Computed values

ZrTi$_{5}$C$_{6}$ (space group P$\bar{3}$m1) | DFT (r2SCAN) | V/N: 10.6 Å3/atom
ScPdAu (space group I4mm) | hybrid DFT (HSE06) | V/N: 17.7 Å3/atom